First-principles data

## orthorhombic P(010) deposited on cubic Si(110), fit 3
r2SCAN+rVV10 with HSE06 band edges results
barrier height for holes going from P to Si: 1.15 eV
barrier height for electrons going from Si to P: 0.423 eV